Calculated properties

An O atom (neighbours Ga at 1.89 Å (which has 5 O), Ga at 1.93 Å (5 O), In at 2.33 Å (4 O), In at 2.35 Å (6 O); 3.44 Å from the defect) at an O vacancy (charge +1; the missing O was bonded to 4 In; nearest metals In at 2.2 Å, In at 2.2 Å, In at 2.3 Å, In at 2.3 Å and Ga at 3.8 Å) in amorphous In-Ga-Zn oxide (In:Ga:Zn = 3:1:1) was studied in HSE06 on r2SCAN geometries (remark: not checked against measurements; a learned potential made the glass; it may ionize in a larger cell; this form is never the stable one in HSE06), where its ¹⁷O isotropic hfcc equals -39.5 MHz, its principal ¹⁷O HFCC (smallest in magnitude) equals -32.8 MHz, its principal value of A(¹⁷O) with the second-largest magnitude equals -32.9 MHz and its largest-magnitude ¹⁷O A-tensor principal component equals -52.9 MHz.

An O atom (neighbours Ga at 1.84 Å (which has 4 O), Zn at 1.88 Å (4 O), In at 2.16 Å (6 O); 2.37 Å from the defect) at interstitial H (charge 0; as H on metal; nearest metals Zn at 2.0 Å, Ga at 2.3 Å, Ga at 2.5 Å, Zn at 2.6 Å and Zn at 2.7 Å) in amorphous InGaZnO4 was studied in HSE06 on r2SCAN geometries (remark: a learned potential made the glass; the structure isn't a minimum in HSE06; this form is never the stable one in HSE06), where its ¹⁷O isotropic hfcc equals -29.3 MHz, its principal ¹⁷O HFCC (smallest in magnitude) equals -10.5 MHz, its principal value of A(¹⁷O) with the second-largest magnitude equals -10.9 MHz and its largest-magnitude ¹⁷O A-tensor principal component equals -66.4 MHz.

An O atom (neighbours Ga at 1.87 Å (which has 4 O), Ga at 1.89 Å (4 O), Ga at 2.14 Å (5 O); 2.82 Å from the defect) at an O vacancy (charge +1; the missing O was bonded to 3 Ga; nearest metals Ga at 1.7 Å, Ga at 2.0 Å, Ga at 2.3 Å, Ga at 3.1 Å and Ga at 3.6 Å) in amorphous Ga2O3 was studied in r2SCAN (remark: not checked against measurements; a learned potential made the glass; this form is never the stable one in HSE06), where its ¹⁷O isotropic hfcc equals -71.8 MHz, its principal ¹⁷O HFCC (smallest in magnitude) equals -60.2 MHz, its principal value of A(¹⁷O) with the second-largest magnitude equals -61.0 MHz and its largest-magnitude ¹⁷O A-tensor principal component equals -94.2 MHz.

An O atom (neighbours Ga at 1.92 Å (which has 4 O), Zn at 2.02 Å (4 O), Zn at 2.03 Å (3 O), Zn at 2.10 Å (5 O); 2.88 Å from the defect) at an O vacancy (charge +1; the missing O was bonded to 1 In and 3 Zn; nearest metals Zn at 1.7 Å, Zn at 1.9 Å, In at 2.1 Å, Zn at 2.5 Å and Ga at 3.6 Å) in amorphous In-Ga-Zn-O (In:Ga:Zn = 1:1:4) was studied in r2SCAN (remark: not checked against measurements; a learned potential made the glass; it may ionize in a larger cell; this form is never the stable one in HSE06), where its ¹⁷O isotropic hfcc equals -57.9 MHz, its principal ¹⁷O HFCC (smallest in magnitude) equals -50.1 MHz, its principal value of A(¹⁷O) with the second-largest magnitude equals -50.5 MHz and its largest-magnitude ¹⁷O A-tensor principal component equals -73.3 MHz.